Computed values

| Compound | Functional | Remark | Result |
|---|---|---|---|
| brannerite CdV2O6 | HSE06 | - | calculated smallest direct band-gap energy Eg,dir 3.75 eV; calculated SOC-corrected band gap 3.68 eV |
| Imm2 Cu2SnTe3(010) on Pnnm Ti2Se(100) | r2SCAN+rVV10 | - | W_sep 2.17 J m⁻²; shortest distance across the interface 2.50 angstrom; junction contact potential 0.508 eV |
| face-centered cubic Au(111) on top of orthorhombic YF3(010) | r2SCAN+rVV10 | - | shortest distance across the interface 2.68 angstrom; interface dipole Δ 0.403 eV |
| fcc Cu(100) on top of rhombohedral La4Ti3O12(10-14) | r2SCAN+rVV10 | - | shortest distance across the interface 2.00 angstrom; interface dipole Δ 1.55 eV |
| I41/amd TiO2(112) on Pa-3 FeS2(100) | r2SCAN+rVV10 | - | W_sep 1.79 J m⁻²; shortest distance across the interface 1.98 angstrom; interface dipole Δ 0.380 eV |
| tetragonal CuBSe2(110)/cubic BaSnO3(110) heterojunction | r2SCAN+rVV10 with HSE06 band edges | - | valence-band offset (CuBSe2 minus BaSnO3) 2.78 eV; conduction-band offset (CuBSe2 minus BaSnO3) 2.54 eV |
| orthorhombic Na2PtO2(001)/tetragonal SnO2(110) heterojunction, coincidence cell 3 | r2SCAN+rVV10 with HSE06 band edges | - | valence-band offset (Na2PtO2 minus SnO2) 2.87 eV; conduction-band offset (Na2PtO2 minus SnO2) 3.21 eV |
| Ti3Zr on amorphous HfO2 | r²SCAN | a learned potential made the glass; this method failed a lab check: effective work function on HfO₂ | Φm,eff 3.57 eV |
| hexagonal Pm(0001) on top of orthorhombic RuAs2(101), coincidence cell 2 | r2SCAN+rVV10 | - | shortest distance across the interface 2.84 angstrom; interface dipole Δ -1.48 eV |
| R-3m RbLuSe2(0001) on I-42d CuInSe2(101) | r2SCAN+rVV10 with HSE06 band edges | - | valence-band offset (RbLuSe2 minus CuInSe2) 0.682 eV; conduction-band offset (RbLuSe2 minus CuInSe2) 2.60 eV |
| rhombohedral double perovskite Ba2BiSbO6(11-20)/tetragonal CuInS2(101) heterojunction, coincidence cell 2 | r2SCAN+rVV10 with HSE06 band edges | - | valence-band offset (Ba2BiSbO6 minus CuInS2) -1.27 eV; conduction-band offset (Ba2BiSbO6 minus CuInS2) 0.246 eV |
| tetragonal Zr5Te4(100) on top of B2 TmTl(110), coincidence cell 2 | r2SCAN+rVV10 | - | W_sep 1.13 J m⁻²; shortest distance across the interface 2.87 angstrom; junction contact potential -0.442 eV |